Calculated properties

[r2SCAN] ZnN2 (C2/m), on the lattice of HgN2 (remark: doubtful): mean Zn-site bond distance (CN = 10) = 3.562 Å